First-principles data

Q: What does r2SCAN+D3(BJ) give for chalcopyrite InGaP2 [I-42d]?
A: The formation energy from the elements is -0.4 eV per atom.

Task: estimate the DFT (LDA) result for B1 indium monoselenide (uniaxially strained by +1% along [001]).
Answer: mean atomic volume 24 Å³/atom

Task: estimate the evGW@r2SCAN result for silicon monotelluride [Cmc2$_1$, no. 36].
Answer: calculated band gap E$_g$ 1.2 eV
Measurements on SiTe (amorphous) find an optical gap of 1.24 eV (mobility edge to mobility edge transition, pump-probe reflectivity).

Q: What does DFT-PBEsol give for NbAuAl [P-6m2]?
A: The formation energy from the elements is -0.3 eV per atom.

Q: What does hybrid DFT (HSE06) give for In$_3$VO$_4$ [Imm2, no. 44]?
A: The mean atomic volume is 19 Å³/atom.

Task: estimate the DFT (r2SCAN) result for lanthanum yttrium oxide [R$\bar{3}$, no. 148].
Answer: crystal density 5.709 g/cm3, average nearest-neighbour interatomic distance 2.280 Å, unit-cell parameter a 5.987 Å, c 15.51 Å and average of the 6 shortest interatomic distances from the Y site 2.297 Å

Q: What does r2SCAN+D3(BJ) give for InGaSe$_2$I$_2$ [Cm, no. 8] ((010) in-plane biaxial strain of +1.5%)?
A: The unit-cell parameter a is 15.57 Å, the lattice constant b is 4.015 Å, the c is 7.427 Å, the crystal density is 4.798 g/cm3, the average nearest-neighbour interatomic distance is 2.546 Å and the shortest center-to-vertex distance in the In coordination polyhedron is 2.621 Å.

Q: What does DFT-PBEsol give for TiNbRu2 [Fm-3m]?
A: The mean atomic volume is 15 Å³/atom.

Q: What does DFT (r2SCAN) give for 10H-ZnS [P63mc] (-1.5% biaxial strain in the (11-20) plane)?
A: The static dielectric constant is 8.
In the lab, unstrained ZnS (β, F-43m) shows a static permittivity of 8.3.

Q: What does HSE06+D3 give for Hf3Se2S3Te [P1]?
A: The mean atomic volume is 25 Å³/atom.

Q: What does PET-OMAD-S (machine-learned potential) give for Sr2Ga2Al2TeS7 [Cm] (+1.2% uniaxial strain along [100])?
A: The mean atomic volume is 24 Å³/atom.

Q: What does MN15 give for MgZnGeO$_4$ [Imma, no. 74]?
A: The calculated band gap E$_g$ is 6.3 eV.